DFT results

Si₃Ge₄ (#12), external pressure of 1 GPa by GFN1-xTB (tight binding) (remark: doubtful) -> CBM effective mass 0.33 m0
LiTiIrSn (F-43m) by DFT-LDA -> CBM effective mass 0.85 m0
CdPb₂ZnO₄ (#44) by DFT (PBEsol) -> CBM effective mass 0.27 m0
zinc-blende BeS (#216), biaxial ε∥ = -1.5%, (111) plane by r2SCAN meta-GGA -> CBM effective mass 0.36 m0
Ca₂MnS₃ (#164) by HSE06 hybrid DFT (remark: not the ground state) -> CBM effective mass 0.41 m0
C16H22Se8 (P-1) by DFT-LDA (remark: doubtful: the gap is so narrow that the bands may be inverted) -> CBM effective mass 0.84 m0
GaBN₂ (#115), +1% axial strain in the [110] direction by SCAN (remark: doubtful: the result may have an error that comes from the set-up or the analysis) -> CBM effective mass 0.45 m0
K₄AuI₂Cl (#74) by BEEF-vdW -> CBM effective mass 0.84 m0
Lu3Cu3SeS5 (P31m) by DFT (PBEsol) -> CBM effective mass 0.64 m0
NaBaAgSnS4 (I-4) by DFT (PBEsol) -> CBM effective mass 0.29 m0
Pb₅H₁₀N₂Te₂ (#15), external pressure of 6 GPa by rVV10 -> CBM effective mass 0.53 m0
ZnO (#156), -1.2% axial strain in the [112̄0] direction by DFT-LDA -> CBM effective mass 0.15 m0 [observed: unstrained ZnO (P63mc): electron mass 0.29 m_e]